Computed values

With DFT-r2SCAN, we obtain for the (11-21) surface plane of PrPtSn (P-62m) a surface energy per unit area of 1.03 J/m^2.